Simulation summary

Compound; Space group; System; Theory; Remark; Result
α-Al2O3; R-3c; interstitial As; DD-RSH-CAM; "a lower state may be missing; the host's gap may be too wide; this method missed its lab check"; "E(+3/+1) - E_VBM 5.52 eV; E_CBM - E(+3/+1) 4.46 eV; E(+1/−1) - E_VBM 7.15 eV; E_CBM - E(+1/−1) 2.83 eV"
amorphous In-Ga-Zn oxide (In:Ga:Zn = 2:1:2); -; "O atom (bonded to 1 In and 2 Ga; 3.26 Å from the defect) at an O vacancy holding two H (charge +2; as one H on metal and a hydroxyl; the missing O was bonded to 2 In, 1 Ga and 1 Zn; nearest metals Zn at 1.9 Å, In at 2.2 Å, Ga at 2.4 Å, In at 2.6 Å and Zn at 3.2 Å)"; r2SCAN; "not checked against measurements; a learned potential made the glass; without the cell's charged background, about 0.2 eV higher per unit of positive charge; with the core hole its sign may differ"; "O 1s BE shift (initial state only) vs. mean O BE of the defect-free film 0.24 eV; initial-state oxygen 1s core-electron binding energy minus that of the same atom without the defect 0.09 eV"
V_O + 2 H near the a-HfO2/a-InGa3Zn2O8 interface; -; 0.2 Å into the amorphous HfO2 from interface 1; TASK; "one site in one model; one charge is only metastable; the same calculation in HSE06 missed its lab check"; trap energy E_T − E_V for the +2/0 transition, with respect to the a-InGa3Zn2O8 valence band 3.01 eV
a-SiOₓ (x = 1.75, Si40O70 model); -; reaction Si-Si + H2O → Si-OH + H-Si of one molecule with one Si-Si bond, at the bond with the lowest transition state found; r²SCAN on r²SCAN+rVV10 geometries; "barely checked against measurements; the glass is a bond-switching model; probably about 0.2 eV too low, to judge by coupled cluster on molecules"; E_TS − E(lowest state of the molecule beside the bond) 2.05 eV
CsCl-type nickel monoaluminide; -; -; r2SCAN; not checked against measurements; ρ₀ × λ, isotropic constant electron mean free path 7.29 ×10⁻¹⁶ Ω m²
atomic phosphorus adsorbed as a layer on Si-terminated CoSi2(111); -; 1.12 nm² cell; optB88-vdW//rev-vdW-DF2; not checked against measurements; "adsorbate formation energy averaged over the layer, 0.9 nm⁻², with chemical potentials set by PH3(g) and H2(g) -0.59 eV; adsorbate formation energy averaged over the layer, 2.7 nm⁻², with chemical potentials set by PH3(g) and H2(g) -0.67 eV; adsorbate formation energy averaged over the layer, 5.4 nm⁻², with chemical potentials set by PH3(g) and H2(g) -0.73 eV; adsorbate formation energy averaged over the layer, 8.1 nm⁻², with chemical potentials set by PH3(g) and H2(g) -0.68 eV; adsorbate formation energy averaged over the layer, 10.8 nm⁻², with chemical potentials set by PH3(g) and H2(g) -0.56 eV; adsorbate formation energy averaged over the layer, 13.5 nm⁻², with chemical potentials set by PH3(g) and H2(g) -0.48 eV"
free-standing (111) slab of polar orthorhombic (Pca21) ZrO2 with 5 cation layers; -; polar axis c, with 1 HCl taken up on each face per 46 Å² cell; r²SCAN+rVV10; "not checked against measurements; it may have no barrier to the lower form; only metastable"; "relative change in interlayer spacing from the bulk value for cation layers 1 and 2 (layer 1 at the positive face of the polarisation) 1.7 %; relative change in interlayer spacing from the bulk value for cation layers 2 and 3 (layer 1 at the positive face of the polarisation) 1.0 %; relative change in interlayer spacing from the bulk value for cation layers 3 and 4 (layer 1 at the positive face of the polarisation) 1.0 %; relative change in interlayer spacing from the bulk value for cation layers 4 and 5 (layer 1 at the positive face of the polarisation) 0.4 %"
zircon-type ZrSiO4; -; hydrogen in an interstitial position paired with hydrogen in an interstitial position, in its lowest form at each charge; HSE06; "the pair may not be bound; not checked against measurements"; "E(0/−2) - E_VBM 5.62 eV; shift per unit pressure of the (0/-2) defect level measured from the valence band edge, E_T − E_V 11 meV/GPa; pressure coefficient of the energy separation from the (0/-2) level up to the CBM 17 meV/GPa"
amorphous GaZnO_x (Ga/Zn = 1/2); -; "O atom (bonded to 1 Ga and 3 Zn; 3.24 Å from the defect) at an O vacancy holding one H (charge -1; as H on metal; the missing O was bonded to 2 Ga and 2 Zn; nearest metals Ga at 1.8 Å, Zn at 2.6 Å, Zn at 2.8 Å, Zn at 3.3 Å and Zn at 3.4 Å)"; LAK on r²SCAN geometries; "such values missed their lab check; a learned potential made the glass; metals trap two of the electrons, and in HSE06 such forms are almost never as stable as charge +1; includes a lasting rearrangement of the glass; the sign means little, as η is near 1"; nuclear quadrupole coupling constant C_Q of ¹⁷O 2.37 MHz
Mg-substituted perovskite SrTiO3 (1 Mg on Sr sites per 8 formula units); -; stress-free, space group Amm2, pseudocubic axes a ≤ b ≤ c; LDA; "not checked against measurements; omits the quantum motion that keeps real SrTiO3 non-polar; includes local shifts around the defects"; "site-averaged Ti polar displacement δ_a 0.000 Å; average polar displacement of Ti along b 0.098 Å; average polar displacement of Ti along c 0.098 Å"
the gas-phase dissociation TiCpF2 → TiCpF + F; -; -; r²SCAN-D4//ωB97X-D3(BJ); not checked against measurements; 0 K bond dissociation energy 6.27 eV
organosilicate glass (SiCOH) with CH3/Si = 2/3 (Si27C18O45H54 model); -; reaction Si-CH3 + CH3OH → Si-OCH3 + CH4 of one molecule with one Si-CH3 bond, at one 1.83 Å bond picked as typical, with the attacked Si bonded to 3 O and 1 C, and the leaving C to 3 H and 1 Si at angles of 109°, 111° and 112° to the bond; PBE0-D3(BJ) on r²SCAN+rVV10 geometries; the glass is a bond-switching model; "calculated electronic gap of the cell at k = 0 before the gas molecule enters 7.97 eV; calculated Γ–Γ gap of the periodic cell at the reactant-complex geometry 7.23 eV; calculated E_g (Γ point, TS) 7.16 eV; calculated HOMO–LUMO gap of the product cell at Γ 8.02 eV"
Ti at the coincidence interface of Cu(111) with bcc Ta(110); -; one solute atom per 0.78 nm², matched at 14:10 surface cells, rotated by 10.2°, Ta strained by 3.1% and -2.7%; RPBE; "the same calculation in r2SCAN missed its lab check; an idealized interface, with no sites tried inside the Ta; the conductor would break within itself first"; Δ(2γ_int) per solute atom in the Rice-Wang model, solute on the Ta fracture surface (negative = embrittling) 0.87 eV
diamond cubic Si; Fd-3m; Re on Si's site, charge 0, spin 1/2, about D2d symmetry, nucleus: Si with 4 Si at 2.35 to 2.37 Å, 3.86 Å from the atom with the most spin, mean of 4 alike; HSE06; "a mean over unlike nuclei or directions; the isotropic part lacks core polarization"; "eigenvalue of A(²⁹Si) closest to zero -6.59 MHz; ²⁹Si A-tensor principal component of second-largest magnitude -6.62 MHz; ²⁹Si HF tensor principal value A_ii (largest in magnitude) -9.84 MHz"
Si(001)/SiO2 interface, model 2; -; Si dangling bond (backed by three Si, a model of the Pb1 centre) near the interface, 1.1 Å into the Si from interface 2; TASK; "one site in one model; one charge is only metastable; the same calculation in HSE06 failed its lab check"; thermodynamic charge-state transition energy (+1/0) from the top of the silicon valence band -0.22 eV
isolated neutral Mo–I atom pair; -; lowest electronic state found, relative to the separate atoms; scalar-relativistic LDA; not checked against measurements; E_int at R = 2.4 Å -3.331 eV
reaction Al(Me-amd)* → Al* + Me-amd* on Al/Ir-terminated IrAl(110); -; Me-amd: N,N'-dimethylacetamidinate; RPBE//rev-vdW-DF2; "the saddle has no imaginary mode on a rigid slab; DFT didn't follow the whole path"; E_TS − E_IS, with the adsorbed reactant as initial state 2.00 eV
isolated neutral Mg–Sb atom pair; -; lowest electronic state found, spin-unrestricted; scalar-relativistic r²SCAN; -; "number of unpaired electrons (n_α − n_β) at r = 0.6 Å 1; number of unpaired electrons (n_α − n_β) at r = 0.7 Å 1; number of unpaired electrons (n_α − n_β) at r = 0.8 Å 1; number of unpaired electrons (n_α − n_β) at r = 0.9 Å 1; number of unpaired electrons (n_α − n_β) at r = 1 Å 1; number of unpaired electrons (n_α − n_β) at r = 1.1 Å 1"
a-SiCN:H (39 at.% H, Si36N22C28H54); -; reaction Si-C + HF → Si-F + H-C of one molecule with one Si-C bond, lowest found in a search over such bonds; r²SCAN on r²SCAN+rVV10 geometries; "barely checked against measurements; the glass is a bond-switching model; probably about 0.2 eV too low, to judge by coupled cluster on molecules"; relative TS energy ΔE_TS (w.r.t. the gas-phase reactant and guest-free glass) 0.31 eV
dissociative attachment of a free electron to an isolated TeS molecule to form Te⁻ and S; -; -; r²SCAN-D4//ωB97X-D3(BJ); not checked against measurements; thermochemical threshold at 0 K 1.59 eV
Si0.5Ge0.5(100)-(2×1), with one H on each dimer atom; -; "Al atom (in C2H6Al; bonded to 2 C, and to Ge of the surface) of reacted AlMe3 (split into C2H6Al (on Ge) and CH3 (on Si)), coverage 0.82 per nm²"; r²SCAN on r²SCAN+rVV10 geometries; "one random arrangement of the alloy; other products may be lower"; "ground-state Bader charge of Al 2.16 e; QTAIM charge of Al in the presence of the core hole, including the hole's charge 1.68 e; change in adsorbate Bader electron population from the ground state to the core-hole state (overestimates electron transfer) 0.94"
non-crystalline SiO2 with 4.1 surface OH groups per square nanometer; -; inhibitor layer of trimethoxy(phenyl)silane (bound by SiPh(OMe)3 + H* → SiC8H11O2* + CH4O), 1.45 nm² cell; r²SCAN+rVV10; "this method missed its lab check on layers' densities and losses; one patch of a glass that a learned potential made; the slab has a lower form; this layer may not form"; areal density at saturation (limit: no sites left, or further molecules bound more than 0.5 eV less strongly than the first) 2.1 molecules per nm²
superlattice of alternating (100) layers of anatase TiO2 and SiO2; -; 1 and 1 cation planes in turn, stress-free, space group P21/m, the ideal anatase cell's axes; PBEsol on r²SCAN+rVV10 geometries; this method missed its lab check; "electronic contribution to the permittivity along a 4.91; ε_∞ along b 5.09; optical-frequency dielectric constant for E ∥ c 4.74"
amorphous phase of In-Ga-Zn-O with 1:3:6 cation stoichiometry; -; "Zn atom (neighbours O at 1.88, 1.90 and 2.08 Å; H at 1.76 Å; nearest metal Zn at 2.69 Å; 1.76 Å from the defect) at an O vacancy holding two H (charge +1; as two H on metals; the missing O was bonded to 4 Zn; nearest metals Zn at 1.8 Å, Zn at 2.1 Å, Zn at 2.5 Å, Zn at 2.8 Å and Ga at 3.4 Å)"; LAK on r²SCAN geometries; "a learned potential made the glass; the structure isn't a minimum in HSE06; the isotropic part lacks core polarization; this form is never the stable one in HSE06"; "zinc-67 isotropic hyperfine constant -20.3 MHz; principal ⁶⁷Zn hyperfine coupling constant of smallest magnitude -12.2 MHz; intermediate-magnitude ⁶⁷Zn A-tensor principal component -20.2 MHz; ⁶⁷Zn hyperfine tensor eigenvalue of greatest magnitude -28.6 MHz"